Q: What does harmonic transition-state theory on optB88-vdW//rev-vdW-DF2 give for the step Si2H6* + Cl* → SiH3SiH2* + HCl* on Ru(0001) with a preadsorbed Cl coverage of 5.9 nm⁻² (periodic surface cell of 1.02 square nanometres) (remark: the same calculation in rev-vdW-DF2 missed its lab check on clean surfaces' barriers; an adsorbate has partly split; it may split as it lands; the barrier may be too high, as the path starts above the reactants' lowest state; a lower path, on which other bonds change too, may exist; the barrier may be too low, as DFT didn't follow the whole path)?
A: The lg(kf/s⁻¹) at 200 °C, site-normalised, unit coverages is -6.6, the lg(kf/s⁻¹) at 300 °C, site-normalised, unit coverages is -3.2 and the lg(kf/s⁻¹) at 400 °C, site-normalised, unit coverages is -0.8.

Q: What does harmonic transition-state theory on r2SCAN+rVV10//rev-vdW-DF2 give for bond scission in SiH2CH2CHCH2* to give CH2CHCH2* and SiH2* on NiSi(010) with a mixed Ni–Si termination (axis convention b < a < c) (remark: the same calculation in rev-vdW-DF2 missed its lab check on barriers)?
A: The log10(kf/s⁻¹) at 200 °C is 2.8, the log10(kf/s⁻¹) at 300 °C is 4.6, the log10(kf/s⁻¹) at 400 °C is 5.9 and the log₁₀(k_−1/s⁻¹), reverse step, per site with θ = 1 for each reacting adsorbate, T = 300 °C is 2.2.

Task: estimate the harmonic transition-state theory on r2SCAN+rVV10//rev-vdW-DF2 result for Ir(CH3C(O)CHC(CH2)O)(C2H4)2* → Ir(C2H4)2* + CH3C(O)CHC(CH2)O* on Ir(100) (remark: the same calculation in rev-vdW-DF2 missed its lab check on barriers; a bond is so stretched that an adsorbate may be little more than its pieces; the barrier may be too low, as DFT didn't follow the whole path).
Answer: log10(kf/s⁻¹) at 200 °C 10.7, log10(kf/s⁻¹) at 300 °C 11.1, log10(kf/s⁻¹) at 400 °C 11.3 and log₁₀(k_−1/s⁻¹), reverse step, per site with θ = 1 for each reacting adsorbate, T = 300 °C 3.3

Task: estimate the harmonic transition-state theory on r2SCAN+rVV10//rev-vdW-DF2 result for the reaction MoO(Cp)* → Mo(Cp)* + O* on Mo(321) (remark: the same calculation in rev-vdW-DF2 missed its lab check on barriers; an adsorbate's ring lies on the surface, and has nearly left its metal).
Answer: log10(kf/s⁻¹) at 200 °C 8.4, log10(kf/s⁻¹) at 300 °C 9.2 and log10(kf/s⁻¹) at 400 °C 9.7

Task: estimate the harmonic transition-state theory on RPBE//rev-vdW-DF2 result for transfer of the cyclo-CH2CH2CHCHCH2CHCHCH ligand from the Rh adatom of Rh(cyclo-CH2CH2CHCHCH2CHCHCH)* to the Rh(100) surface (remark: DFT didn't follow the whole path).
Answer: log10(kf/s⁻¹) at 200 °C -1.1, log10(kf/s⁻¹) at 300 °C 1.2, log10(kf/s⁻¹) at 400 °C 2.8 and log₁₀(k_−1/s⁻¹), reverse step, per site with θ = 1 for each reacting adsorbate, T = 300 °C 1.1

Task: estimate the harmonic transition-state theory on RPBE//rev-vdW-DF2 result for the reaction Ru(acac)3* → Ru(CH3C(O)CC(CH3)O)(acac)2* + H* on Al-terminated RuAl(100) precovered with 14.9 Al per nm² (1.61 nm² cell, acac: acetylacetonate) (remark: the barrier may be far too high, as the path may not begin at the reactant's lowest pose; the layer is metastable; the barrier may be too low, as DFT didn't follow the whole path; may be too fast, as any rise to the separated fragments isn't counted).
Answer: log10(kf/s⁻¹) at 200 °C -0.7, log10(kf/s⁻¹) at 300 °C 1.9, log10(kf/s⁻¹) at 400 °C 3.8 and log10 of the reactive uptake coefficient per gas-surface collision at T = 300 °C -13.0

Task: estimate the harmonic transition-state theory on RPBE//rev-vdW-DF2 result for scission of CHNH2* into NH2* and CH* on Al-terminated ZrAl3 (110) in the D0₂₃ (ZrAl3-type) structure.
Answer: log10(kf/s⁻¹) at 200 °C 6.8, log10(kf/s⁻¹) at 300 °C 8.0, log10(kf/s⁻¹) at 400 °C 8.9 and log₁₀(k_−1/s⁻¹), reverse step, per site with θ = 1 for each reacting adsorbate, T = 300 °C -7.5

Task: estimate the harmonic transition-state theory on r2SCAN+rVV10//rev-vdW-DF2 result for the reaction Ti(CH3CH(CH3)O)4* → Ti(CH3CH(CH3)O)3(CH3C(CH3)O)* + H* on Si/Ti-terminated C54-TiSi2(131) (axes a < b < c) (remark: the same calculation in rev-vdW-DF2 missed its lab check on barriers).
Answer: log10(kf/s⁻¹) at 200 °C 0.6, log10(kf/s⁻¹) at 300 °C 2.8, log10(kf/s⁻¹) at 400 °C 4.2, log₁₀(k_−1/s⁻¹), reverse step, per site with θ = 1 for each reacting adsorbate, T = 300 °C 5.2 and log10 of the reactive uptake coefficient per gas-surface collision at T = 300 °C 0.0

Q: What does harmonic transition-state theory on r2SCAN+rVV10//rev-vdW-DF2 give for the NH3* + F* → NH2* + HF* step on the (100) surface of HfN with mixed Hf/N termination (remark: the same calculation in rev-vdW-DF2 missed its lab check on barriers; freeing the products takes more than this barrier; the path's real top is probably higher; only an estimate, as no saddle converged; a reactant or product has no intact minimum)?
A: The lg(kf/s⁻¹) at 200 °C, site-normalised, unit coverages is -4.9, the lg(kf/s⁻¹) at 300 °C, site-normalised, unit coverages is -1.8 and the lg(kf/s⁻¹) at 400 °C, site-normalised, unit coverages is 0.3.

Q: What does harmonic transition-state theory on r2SCAN+rVV10//rev-vdW-DF2 give for the reaction AlCl3* → AlCl2* + Cl* on Al/Ni-terminated NiAl(110) precovered with 1.2 iPr-amd per nm² (1.64 nm² cell, iPr-amd: N,N'-diisopropylacetamidinate) (remark: the same calculation in rev-vdW-DF2 missed its lab check on clean surfaces' barriers; the barrier may be too high, as the path starts above the reactants' lowest state; may be too fast, as any rise to the separated fragments isn't counted)?
A: The log10(kf/s⁻¹) at 200 °C is 7.0, the log10(kf/s⁻¹) at 300 °C is 8.0, the log10(kf/s⁻¹) at 400 °C is 8.7 and the decadic logarithm of the reactive sticking coefficient at 300 °C in the absence of blocking by the layer is 0.0.

Task: estimate the harmonic transition-state theory on RPBE//rev-vdW-DF2 result for the reaction SiHCl3* → SiHCl2* + Cl* on Si-terminated NbSi2(10-12) precovered with 5.2 I per nm² (1.53 nm² cell) (remark: the surface itself rearranges; the reactant is unbound in this method, so this means little).
Answer: log10(kf/s⁻¹) at 200 °C -11.4, log10(kf/s⁻¹) at 300 °C -7.4 and log10(kf/s⁻¹) at 400 °C -4.5

Task: estimate the harmonic transition-state theory on r2SCAN+rVV10//rev-vdW-DF2 result for the reaction Al(N(CH3)2)* → Al* + N(CH3)2* on Al/Cu-terminated θ-CuAl2(101) (remark: the same calculation in rev-vdW-DF2 missed its lab check on barriers).
Answer: log10(kf/s⁻¹) at 200 °C 6.0, log10(kf/s⁻¹) at 300 °C 7.2, log10(kf/s⁻¹) at 400 °C 8.1 and log₁₀(k_−1/s⁻¹), reverse step, per site with θ = 1 for each reacting adsorbate, T = 300 °C 6.3

Task: estimate the harmonic transition-state theory on RPBE//rev-vdW-DF2 result for the reaction CHNH2* → CNH2* + H* on Al/Cu-terminated η2-CuAl(001) (axes b < c < a).
Answer: log10(kf/s⁻¹) at 200 °C 0.1, log10(kf/s⁻¹) at 300 °C 2.6, log10(kf/s⁻¹) at 400 °C 4.3 and log₁₀(k_−1/s⁻¹), reverse step, per site with θ = 1 for each reacting adsorbate, T = 300 °C 10.5

Q: What does harmonic transition-state theory on rev-vdW-DF2 give for SiH(CH3)2* dissociation to Si(CH3)2* + H* at the (111) surface of platinum (remark: this method missed its lab check on barriers; no saddle was found on the path)?
A: The log10(kf/s⁻¹) at 200 °C is 12.9, the log10(kf/s⁻¹) at 300 °C is 13.0, the log10(kf/s⁻¹) at 400 °C is 13.1 and the log₁₀(k_−1/s⁻¹), reverse step, per site with θ = 1 for each reacting adsorbate, T = 300 °C is 2.7.

Task: estimate the harmonic transition-state theory on RPBE//rev-vdW-DF2 result for the conversion of Ni(CH3N(CH3)CH2C(CH3)O) to Ni plus CH3N(CH3)CH2C(CH3)O (all adsorbed) on a Ni2Al3(10-11) slab terminated by Al atoms (remark: the saddle has no imaginary mode on a rigid slab; an earlier saddle may be higher).
Answer: log10(kf/s⁻¹) at 200 °C 1.7, log10(kf/s⁻¹) at 300 °C 3.5 and log10(kf/s⁻¹) at 400 °C 4.8

Q: What does harmonic transition-state theory on optB88-vdW//rev-vdW-DF2 give for the reaction SiN(CH2CH(CH3)(O))(CH3)2* → dmap* + Si* on Ni(111) (dmap: 1-dimethylamino-2-propoxide) (remark: the same calculation in rev-vdW-DF2 missed its lab check on barriers)?
A: The log10(kf/s⁻¹) at 200 °C is 11.2, the log10(kf/s⁻¹) at 300 °C is 11.6, the log10(kf/s⁻¹) at 400 °C is 11.9 and the log₁₀(k_−1/s⁻¹), reverse step, per site with θ = 1 for each reacting adsorbate, T = 300 °C is 8.1.

Q: What does harmonic transition-state theory on optB88-vdW//rev-vdW-DF2 give for the reaction SiH2I2* → SiH2I* + I* on Si-terminated tetragonal MoSi2(112) precovered with 4.0 PF3 per nm² (periodic surface cell of 1.24 square nanometres) (remark: the same calculation in rev-vdW-DF2 missed its lab check on clean surfaces' barriers; the surface itself rearranges; the layer rearranges into a lower form than its reference; an adsorbed state may be short-lived; the layer has a lower arrangement that the search missed; counts from the reactant's rearranged layer; the top may be too high, as its layer is in a higher form than the reactant's; the search may have missed a lower arrangement of the layer; only an estimate, as no saddle converged)?
A: The log10(kf/s⁻¹) at 200 °C is 6.6, the log10(kf/s⁻¹) at 300 °C is 7.5 and the log10(kf/s⁻¹) at 400 °C is 8.1.

Q: What does harmonic transition-state theory on optB88-vdW//rev-vdW-DF2 give for the reaction Si2H6* → 2 SiH3* on Si-terminated IrSi(011) (axes b < a < c) precovered with 7.6 Si per nm² (periodic surface cell of 1.57 square nanometres) (remark: the same calculation in rev-vdW-DF2 missed its lab check on clean surfaces' barriers)?
A: The log10(kf/s⁻¹) at 200 °C is 3.3, the log10(kf/s⁻¹) at 300 °C is 4.7, the log10(kf/s⁻¹) at 400 °C is 5.8, the log₁₀(k_−1/s⁻¹), reverse step, per site with θ = 1 for each reacting adsorbate, T = 300 °C is -3.8 and the log10 of the reactive uptake coefficient per gas-surface collision at T = 300 °C is -6.4.